DFT results

[DFT (r2SCAN)] amorphous In-Ga-Zn oxide (In:Ga:Zn = 1:3:6), Zn atom (bonded to 4 O; 3.88 Å from the defect) at an O vacancy with one H 4.2 Å away (charge -1; as H on metal; the missing O was bonded to 1 Ga and 3 Zn; the metals nearest to the vacant site are Zn at 1.4 Å, Zn at 1.4 Å, Zn at 1.6 Å, Zn at 3.4 Å and Zn at 3.4 Å) (remark: not checked against measurements; a learned potential made the glass; metals trap two of the electrons, and in HSE06 such forms are almost never as stable as charge +1; without the cell's charged background, about 0.2 eV higher per unit of positive charge; with the core hole its sign may differ): initial-state Zn 1s binding-energy shift (relative to its element's mean in the defect-free film) = -0.25 eV, initial-state Zn 1s binding-energy shift (relative to the same atom without the defect) = -0.13 eV
[DFT (r2SCAN)] amorphous oxide of Ga and Zn in the atomic ratio 1:5, Zn atom (bonded to 3 O and 1 H; to 3 O without the defect; 1.80 Å from the defect) at an O vacancy holding one H (charge -1; as H on metal; the missing O was bonded to 4 Zn; nearest metals Zn at 1.6 Å, Zn at 1.8 Å, Zn at 1.8 Å, Zn at 2.5 Å and Zn at 3.4 Å) (remark: not checked against measurements; a learned potential made the glass; metals trap two of the electrons, and in HSE06 such forms are almost never as stable as charge +1; without the cell's charged background, about 0.2 eV higher per unit of positive charge; with the core hole its sign may differ): initial-state Zn 1s binding-energy shift (relative to its element's mean in the defect-free film) = 0.27 eV, initial-state Zn 1s binding-energy shift (relative to the same atom without the defect) = -0.29 eV